Simulation summary

When the etch step (*O)3Si(CH3) + HF(g) + NH3(g) → (*O)3SiF + CH4(g) + NH3(g) (HF replacing CH3, with NH3 as the proton's relay) on SiO₂ (amorphous, Si-CH₃ coverage 4.1 nm⁻²) (Si site with initial Si-O bond lengths of 1.61, 1.64 and 1.66 Å and Si-C of 1.84 Å, cleavage of the 1.84 Å bond, 1.45 nm² surface cell) is calculated with HSE06-D3(BJ)//r²SCAN+rVV10 (remark: may include the release of crowding strain; one patch of a glass that a learned potential made; one site of one small amorphous model), the calculated electronic band gap of the thin slab model at the end of the step, including surface states, with any evolved gas removed is 6.85 eV, the highest occupied energy level of the slab relative to vacuum after the reaction step and removal of any gaseous product is -8.07 eV and the bottom of the slab's unoccupied states relative to vacuum at the end of the step, with any evolved gas removed is -1.22 eV.
When the etch step (*Si)3SiBr + HF(g) → (*Si)2SiBrF + *SiH (HF breaking the Si-Si back bond) on Si(111), with one H on each top Si atom (1.15 nm² cell) is calculated with HSE06-D3(BJ)//r²SCAN+rVV10 (remark: its k-points omit Γ, so the gap may be too wide; other bonds change too), the calculated thin-slab energy gap with the products still on the surface, taking surface states into account is 1.91 eV.